First-principles data

According to HSE, a Sb-for-Se substitution in Sn3SeTe2 in P-3m1 (1 out of 4) (remark: doubtful: it includes the strain energy of another functional's geometry) has a ΔE_sub of 1.04 eV. At the GGA-PBEsol level, Au substituting for Ti in Ti2Ag in I4/mmm (1 in 18) shows a ΔE_sub of -0.22 eV. At the MS1 level, an In-for-Al substitution in Ca-Au-Al compound CaAu8Al4 in C2/m (1 out of 8) (remark: doubtful: it includes the strain energy of another functional's geometry) shows a ΔE_sub of 1.11 eV. At the PET-MAD-S 1.6 (machine-learned potential) level, Ca substituting for Mo in MoP in P3m1 (1 in 18) shows a ΔE_sub of 1.06 eV. At the GGA-PBEsol level, a Ga-for-Zn substitution in Ir-Zn compound Ir3Zn in I4/mmm (1 out of 8) shows a ΔE_sub of -0.42 eV. According to PET-OMat-S (machine-learned potential), a Sn-for-Ga substitution (site 1 of 3) in Al5Ga3N7As in Cm (1 out of 6) has a ΔE_sub of 2.42 eV. At the HSE level, an Ag-for-W substitution in scheelite-type WBaO4 in I4_1/a (1 out of 8) (remark: doubtful: it includes the strain energy of another functional's geometry) shows a ΔE_sub of 15.18 eV. According to r²SCAN, an In-for-Sc substitution (site 2 of 2) in scandium gallium nitride (Sc4GaN5) in I4/mmm (1 out of 20) has a ΔE_sub of 4.79 eV. According to GGA-PBEsol, a Cl-for-S substitution in Ga2SSeTe in Cm (1 out of 6) has a ΔE_sub of 0.72 eV. At the rVV10 level, a Si-for-Ga substitution (site 1 of 6) in Ga2TeS in Cm (1 out of 18) (remark: doubtful) shows a ΔE_sub of 1.10 eV. At the r²SCAN+D4 level, a Ga-for-Zn substitution (site 2 of 3) in ZnCdSSe in Pmm2 (1 out of 6) shows a ΔE_sub of 1.58 eV. At the rVV10 level, a Nb-for-Pt substitution in platinum telluride (PtTe2) in C2/m (1 out of 12) shows a ΔE_sub of 0.56 eV. According to SG4, a Ge-for-Al substitution (next to 2 Ag and 10 Al) in Ag-Al compound Ag5Al6 in C2/m (1 out of 18) (remark: doubtful: it includes the strain energy of another functional's geometry) has a ΔE_sub of 0.16 eV. At the r²SCAN+D3(BJ)+SOC level, a W-for-Zr substitution (site 1 of 2) in hafnium zirconium titanium nitride (HfZr2TiN4) in P4mm (1 out of 8) (remark: doubtful: it includes the strain energy of another functional's geometry) shows a ΔE_sub of 3.90 eV. At the r²SCAN level, Sb substituting for Se in Ag3NO3Se in R3c (1 in 4) (remark: doubtful) shows a ΔE_sub of -0.77 eV. According to BEEF-vdW, a Se-for-Te substitution (site 1 of 2) in CuY8As3Te4 in R-3m (1 out of 8) has a ΔE_sub of -0.65 eV.